DFT results

When a P atom (bonded to 3 Cl, and to Ru of the surface) of intact adsorbed PCl3 on Ru(0001) with one fcc-bound H atom per top-layer Ru atom (surface coverage 0.99 nm⁻²) is calculated with r2SCAN+rVV10, the P-Cl bond distance is 2.04 angstrom, the adsorbate–surface P–Ru bond length is 2.22 angstrom and the height h above the top non-H atom of the adsorbate-free slab is 2.7 angstrom.
When V_O near the amorphous-Al₂O₃/SnO(001) interface (2.7 Å into the amorphous Al2O3 from interface 1, total charge +1, reaction: H in the O vacancy → the vacancy + H on a nearby anion) is calculated with HSE06+D3(BJ) + transition-state theory with a kT/h prefactor (remark: one path at one site in one model; an end point may not be fully relaxed; not checked against measurements), the order of magnitude, log10(k/s⁻¹), of the forward rate with zero-point vibrational energy correction at 125 °C is -14.4 and the order of magnitude, log10(k/s⁻¹), of the forward rate with zero-point vibrational energy correction at 400 °C is -3.0.
We ran r2SCAN-D4//ωB97X-D3(BJ) on gaseous Fe(acac)2 (name: bis(acetylacetonato)iron) and found that its adiabatic electron affinity Eea is 0.29 eV.
When the reaction Ni(THF)* + 2 Cl* → NiCl2(THF)(g) at the added Ni atom (originally bonded to 4 Cl) on NiCl₂(10-14) surface with one added formula unit of NiCl₂ (1.44 nm^2 surface supercell) is calculated with ωB97M-V//r2SCAN+rVV10 (remark: not checked against measurements), the E_des(etch product) is 1.90 eV.
We ran RPBE on rescaled rev-vdW-DF2 geometries on atomic hydrogen incorporated interstitially just below the (110)-oriented Cu surface (energetically most favourable site 2.15–4.3 Å into the slab, at 1.8 H atoms per square nanometre) and found that its hydrogen absorption energy E_abs referenced to gas-phase 1/2 H₂ (negative values are exothermic) is 0.61 eV.
We ran r2SCAN with semicore states on an In atom (bonded to 6 O at 2.07 to 2.57 Å) in non-crystalline In₂O₃ (melt-quench model no. 6, without defects) (remark: such values missed their lab check, which had only other elements; a learned potential made the glass) and found that its quadrupole coupling constant C_Q of ¹¹⁵In is -176 MHz.
We ran rev-vdW-DF2 on the reaction Ni(Me-amd)2* → Ni(CH3NC(CH3)NCH2)(Me-amd)* + H* on Al/Ni-terminated NiAl(110) precovered with 7.3 CH3 per nm² (1.64 nm² cell, Me-amd: N,N'-dimethylacetamidinate) (remark: the barrier may be far too high, as the path may not begin at the reactant's lowest pose; the surface itself rearranges; the layer rearranges into a higher form than its reference, and a lower one may exist) and found that its TS C···H distance (bond cleavage) is 1.67 angstrom, its imaginary frequency of the transition state (magnitude, rigid slab) is 691 cm-1, its net Bader charge of the adsorbate at the transition state is -2.21 e and its ΔZPE‡ (forward) is -0.14 eV.
We ran ωB97X-D3(BJ) on the ligand-exchange reaction SiH₂(CH₃)[N(CH₃)₂] + BH₃ → SiH₃N(CH₃)₂ + BH₂CH₃ in the gas phase and found that its r(Si–H) for the bond formed in the first product is 1.49 angstrom, its BO_Mayer(Si–H) of the new bond in product 1 is 0.95, its Hirshfeld stockholder charge on the first product's silicon atom is 0.34 e, its r(B–C) for the bond formed in the second product is 1.56 angstrom, its Mayer bond order of the new B-C bond in the second product is 1.16 and its partial atomic charge of boron in the second product (Hirshfeld method) is 0.18 e.
We ran optB86b-vdW on a ZrS₂-supported PtSSe layer (Se-Pt-S bottom to top) under the AbC AbC → AbC BcA sliding transition (stacking notation starts at the bottom, capitals mark anions, common in-plane lattice imposed on the layers) (remark: not checked against measurements; sensitive to the choice of valence shells) and found that its AbC AbC-stacked interlayer binding energy is 23.05 meV/Å², its energy barrier for sliding out of AbC AbC stacking is 31.15 meV per unit cell, its sliding energy barrier per unit area, starting from AbC AbC stacking is 2.716 meV/Å², its interlayer sliding barrier out of the AbC BcA stacking is 6.30 meV per unit cell and its maximum restoring shear stress for interlayer sliding away from AbC AbC stacking is 561 MPa.
We ran r2SCAN+rVV10 on the previously adsorbate-free (110) face of rutile-structure GeO₂ in which 2 bromine atoms take the place of each of 0.9 oxygen atoms per nm² (1.07 nm^2 surface supercell) (remark: from a provisional projection; sensitive to the slab's thickness) and found that its average Ge-O back-bond ICOHP before surface modification (bonds that stay intact, surface Ge that receives 1 added Br) is -5.55 eV and its back-bond strength as mean ICOHP after modification, intact Ge–O bonds of surface Ge bonded to 1 added Br is -5.49 eV.
We ran DFT (r2SCAN) on the Zr vacancy adjacent to an O interstitial defect in Zr₄Al₃ in P6/mmm, no. 191 (V_Zr on the 2e site) and found that its relaxation volume in a 189-site supercell is -2.8 Å3, its shortest defect–Zr distance is 1.97 angstrom and its O defect to vacant-site-center distance is 1.80 angstrom.
We ran RPBE on a single Pt adatom on V(110) (remark: the same calculation in r2SCAN+rVV10 missed its lab check on barriers; the slab's magnetism may be an artefact) and found that its adatom migration barrier for hopping in the most favorable direction is 0.433 eV.
When the reaction SiI3N(CH3)2* → N(CH3)2* + SiI3* on Sc/Si-terminated ScSi(010) (axes c < a < b) is calculated with harmonic transition-state theory on rev-vdW-DF2 (remark: this method missed its lab check on barriers; it probably has a faster way to split; only an estimate, as no saddle converged; a reactant or product has no intact minimum), the log10 of the reverse rate constant in s⁻¹ at 300 °C, per site at unit coverages is -9.6.
We ran HSE06-D3(BJ)//r2SCAN+rVV10 on the reaction O-H* + InMe3 → O-InMe2* + CH4 (first ligand exchange) on hydroxylated monoclinic ZrO₂(001) surface bearing 7.5 bridging OH per nm² (slab area 1.07 nm² per cell) (remark: r2SCAN+rVV10 missed its lab check on barriers) and found that its energy barrier relative to the adsorbed reactants is 0.60 eV, its TS energy relative to isolated reactants is -0.67 eV, its reverse activation energy relative to the adsorbed products is 1.71 eV and its overall barrier height including desorption, max(Ej − Ei) over all states i and later states j is 0.60 eV.
We ran PBE0-D3(BJ) on r2SCAN+rVV10 geometries on the reaction Al-O + HCl → Al-Cl + H-O of one molecule with one Al-O bond in amorphous Al2SiO5 (at one 1.75 Å bond picked as typical, with the attacked Al bonded to 4 O, and the leaving O to 1 Si and 2 Al at angles of 116° and 150° to the bond) (remark: barely checked against measurements; a learned potential made the glass; probably about 0.2 eV too low, to judge by coupled cluster on molecules; the search is unsure in glasses with a metal; the attacked bond doesn't fully break; a higher saddle may lie on the way) and found that its ΔE‡ (relative to the separated gas molecule and glass) is 4.09 eV and its ETS − E(lowest state of the molecule beside the bond) is 0.57 eV.
We ran r2SCAN-D4/SMD//B3LYP-D4 on the Sc-N bond cleavage of ScF₂(H₂O)-NHSc(OH)₂(H₂O) by aqueous H₂O₂ on a path conserving the O-O bond of H₂O₂, with ScF₂(H₂O)-NHSc(OH)₂(H₂O) a cluster model of ScN (explicit solvation by 3 further H2O, 1 mol dm⁻³ etchant, mechanism in which the metal first coordinates the new ligand) (remark: this method missed its lab check; includes the metal's uptake of water; the metal may hold too few waters; forms with a further bridge, which can be much lower, were left out) and found that its G_rel of the reactant complex (RC) at 25 °C, with the infinitely separated reactants set to zero is -80.5 kJ/mol, its free energy of TS1 (Sc–O formation with H transfer) relative to the isolated reactants at 25 °C is -56.9 kJ/mol, its free energy at 25 °C of the intermediate with the bond unbroken and a new non-aqua ligand on the metal centre, relative to the isolated reactants is -99.4 kJ/mol, its Gibbs energy of the Sc–N cleavage/H-transfer transition state TS2 at 25 °C relative to the reactants at infinite separation is -65.7 kJ/mol and its ΔG of the product complex vs. separated reactants (25 °C) is -168.2 kJ/mol.
We ran harmonic transition-state theory on optB88-vdW//rev-vdW-DF2 on the reaction CHCHC* → CHC* + CH* on Ru/Si-terminated CsCl-type RuSi(110) precovered with 14.4 Si per nm² (cell cross-section 0.97 nm^2) (remark: the same calculation in rev-vdW-DF2 missed its lab check on clean surfaces' barriers; the barrier may be far too high, as the path may not begin at the reactant's lowest pose; the surface itself rearranges) and found that its lg(k_fwd/s⁻¹) at 200 °C is -7.7, its lg(k_fwd/s⁻¹) at 300 °C is -4.1 and its lg(k_fwd/s⁻¹) at 400 °C is -1.5.
When an O atom (bonded to 4 Zn; 4.00 Å from the defect) at an O vacancy holding one H (charge +1; as H on metal; the missing O was bonded to 5 Zn; nearest metals Zn at 1.9 Å, Zn at 2.3 Å, Zn at 2.3 Å, Zn at 2.4 Å and Zn at 2.7 Å) in amorphous gallium zinc oxide with an atomic Ga:Zn ratio of 1:5 is calculated with DFT (r2SCAN) (remark: such values missed their lab check; a learned potential made the glass), the ¹⁷O QCC (C_Q) is 1.88 MHz and the quadrupolar asymmetry parameter ηQ is 0.47.
We ran DFT (r2SCAN) on BP (F-43m) with Se on 1.56% of the P sites (6.7×10²⁰ cm⁻³) (periodic array of neutral dopants, at the undoped r2SCAN lattice, no spin-orbit coupling) (remark: the same calculation in HSE06 missed its lab check) and found that its Drude effective mass of the dopant-free host with as many conduction electrons, modelled with rigid bands is 0.376 m_e and its unscreened plasma energy of the undoped host in the rigid-band approximation at the same electron concentration is 1.57 eV.
When a free-standing (111) film of 5 cation layers cut from cubic (fluorite, Fm-3m) CeO2 (with 2 × (O added as a peroxide) on each face per 51 Å² cell) is calculated with one-shot HSE06 on r2SCAN+rVV10 orbitals and geometries (remark: not checked against measurements; one-shot gaps come out too wide in this compound; the k-mesh can miss a band edge), the electron affinity E_vac − EC (avg. of both sides) is 3.57 eV and the theoretical band-gap energy (counting any surface states) is 3.88 eV.
When the band of the C-C stretch of CH bonded to two C and Hf (the lower in wavenumber of 2 such; 2 modes per cell) at the reacting site before the step O-Hf(C5H5)2Cl* + H2O → O-Hf(C5H5)2(OH)* + HCl (earlier: HfCp2Cl2 binds at O-H and loses Cl as HCl) on α-cristobalite SiO2(101) with 4.9 single silanols per nm² (1.6 nm² cell) is calculated with DFT (PBEsol), the mean length of the bonds involved in the stretch is 1.418 angstrom.
We ran RPBE on rescaled r2SCAN geometries on a free-standing 1.45 nm thick (010) film of PtSi in Pnma (8 atomic layers, 300 K, current along [001]) (remark: not checked against measurements) and found that its ballistic conductance per unit width G/W is 6.35 G₀/nm, its specific ballistic conductance Gb/A is 0.337 ×10¹⁵ S/m², its ratio of ballistic conductance per cross-sectional area to that of the bulk is 0.877 and its σ/σ_bulk (same constant τ) is 0.517.
We ran hybrid DFT (HSE06) on a Sb-for-Se substitution in Ge₄SeS₃ in P-1, no. 2 (ordered phase of the alloy) and found that its closest antimony–germanium distance, charge state +3 is 2.70 angstrom, its Sb displacement from the ideal lattice site, charge state +3 is 1.78 angstrom, its closest antimony–sulfur distance, charge state +1 is 2.59 angstrom, its Sb displacement from the ideal lattice site, charge state +1 is 0.63 angstrom, its closest antimony–germanium distance, charge state 0 is 2.69 angstrom and its Sb displacement from the ideal lattice site, charge state 0 is 0.05 angstrom.
When the reaction SiH3* → SiH3(g) (desorption of a radical) at a surface C atom on otherwise H-covered diamond(111) (a neighbouring C bears H, 0.88 nm² cell) is calculated with r2SCAN+rVV10, the Si–C bond length before bond breaking is 1.96 angstrom.